Calculated properties

In2ScLaO6 in P-6m2
functional: GGA-PBEsol
density ρ: 5.806 g/cc
average nearest-neighbor distance ⟨d_NN⟩: 2.165 angstrom
lattice parameter along the a axis: 3.627 angstrom
lattice parameter c: 12.79 angstrom
mean La-site bond distance (CN = 5): 2.237 angstrom

Au3Mg in Pm-3m
functional: GGA-PBE
c44: 41.64 GPa
isotropic Poisson ratio (VRH): 0.390
longitudinal acoustic velocity (polycrystalline average): 3.211 km/s
transverse sound velocity v_t of the polycrystalline aggregate: 1.363 km/s
elastic-constant Debye temperature T_D: 175.1 K